Compound & Space group & Theory & Calculated band gap E$_{g}$ [eV] \\
\hline
LiCuSe & P4/nmm & hybrid DFT (HSE06) & 2.0 \\